{"formula": "hexagonal BeO(11-20) on cubic ScPtSb(100), lattice match 2", "xc": "r2SCAN+rVV10", "W_sep [J/m2]": 0.610, "closest atomic contact across the interface [Å]": 2.39, "potential step due to the interface dipole [eV]": -0.711}
{"formula": "monoclinic Pt6Si5(001) on rhombohedral GeTe(11-20)", "xc": "r2SCAN+rVV10", "closest atomic contact across the interface [Å]": 2.46, "potential step due to the interface dipole [eV]": 0.474}
{"formula": "TiSi on CdTe(110)", "xc": "DFT (r2SCAN)", "interface energy [J/m2]": 1.15}
{"formula": "cubic Ag(111) on tetragonal Pd4S(100)", "xc": "r2SCAN+rVV10", "W_sep [J/m2]": 2.90, "closest atomic contact across the interface [Å]": 2.72, "contact potential difference V_CPD [eV]": -0.300}
{"formula": "a-Zr0.9Ba0.1O1.9/GaN stack", "xc": "DFT (r2SCAN)", "remark": "a learned potential made the glass", "density of the dielectric [g/cm³]": 5.26, "high-frequency dielectric constant of the insulator": 4.34}
{"formula": "interface of In0.8125Al0.1875As0.5P0.5 with HgxZn1−xSe (x = 0.4375), strained to MgSe (110)", "xc": "HSE06 + spin-orbit coupling", "valence band offset ΔE_v (positive if lower in the second layer) [eV]": 0.261, "calculated band gap E_g of the first layer [eV]": 1.17, "calculated band gap E_g of the second layer [eV]": 0.918}
{"formula": "cubic TaC(100) on orthorhombic Bi2Al4O9(100), lattice match 2", "xc": "r2SCAN+rVV10", "closest atomic contact across the interface [Å]": 3.03, "potential step due to the interface dipole [eV]": 0.200}
{"formula": "vertical ZnPS3/phosphorene heterostructure of monolayers", "xc": "r2SCAN+rVV10", "binding energy per unit area [meV/Å²]": 15.9, "vdW gap width [Å]": 3.52, "interface dipole barrier [eV]": -0.0705}
{"formula": "vertical ZrNBr/TiNBr heterostructure of monolayers", "xc": "HSE06 with r2SCAN's spin-orbit shift", "calculated band gap E_g of the bottom layer [eV]": 1.60, "calculated band gap E_g of the top layer [eV]": 2.58}
{"formula": "rhombohedral B6O(10-11) on rhombohedral Ga2O3(10-11), lattice match 2", "xc": "r2SCAN+rVV10", "W_sep [J/m2]": 3.42, "closest atomic contact across the interface [Å]": 1.40, "potential step due to the interface dipole [eV]": -1.54}
{"formula": "LiNi4Zn8", "sg": "I4/mmm", "xc": "DFT (r2SCAN)", "−ΔE for reaction with Mg(s) [eV per Mg atom]": 0.35, "first-step mass gain due to Mg uptake [%]": 8.5}
{"formula": "Ca4As2O", "sg": "I-42d", "xc": "hybrid DFT (HSE06)", "calculated E_g (direct) [eV]": 1.53, "calculated energy gap including spin-orbit interaction [eV]": 1.52}